Calculated properties

[rSCAN] ZnHgSeTe (space group Pmm2) (remark: doubtful: it includes the strain energy of another functional's geometry): energy of formation = -0.45 eV per atom
[MACE-MPA-0 (machine-learned potential)] In₄AlN₅ (indium aluminum nitride) (space group R-3m): energy of formation = 0.03 eV per atom
[DFT-PBEsol] CuPt-ordered In2PAs (space group R3m): energy of formation = -0.19 eV per atom
[rev-vdW-DF2] Pb₂CGe (space group P3m1): energy of formation = 0.74 eV per atom
[DFT-PBE] CaCo2CO (space group Fmmm): energy of formation = -0.42 eV per atom
[DFT-PBEsol] Ag₂SeP (space group R-3m): energy of formation = 0.18 eV per atom
[PET-OMat-S (machine-learned potential)] NiCuSn3 (space group P3m1): energy of formation = 0.01 eV per atom
[DFT-PBEsol] SnCO₄ (space group P2₁): energy of formation = -1.31 eV per atom
[SCAN] B₃P₂N (space group Cmc2₁) (remark: doubtful: it includes the strain energy of another functional's geometry): energy of formation = -0.49 eV per atom
[DFT-PBEsol] AlVO₄ (aluminum vanadium oxide) (space group P-42₁m): energy of formation = -2.55 eV per atom
[DFT-PBE] Cu₂BaGeO₄ (space group P-3m1): energy of formation = -1.00 eV per atom
[DFT-r2SCAN] Na₂ClF (space group P4/mmm): energy of formation = -2.38 eV per atom
[DFT-PBE] PbBi₂S₂Te₂ (space group I-4m2): energy of formation = -0.14 eV per atom
[DFT (LDA)] In-Cu-Sn compound In₃CuSn (space group Cm) (remark: doubtful: it includes the strain energy of another functional's geometry): energy of formation = 0.12 eV per atom
[SevenNet-l3i5 (machine-learned potential)] Sr₂SnTiO₆ (strontium tin titanium oxide) (space group Pmm2): energy of formation = -2.66 eV per atom
[SevenNet-0 (machine-learned potential)] V₄C₂AsCl (space group P-6m2): energy of formation = -0.47 eV per atom